First-principles data

tetragonal NaCa3Zn2 (P4mm) by PBEsol -> bulk modulus 21 GPa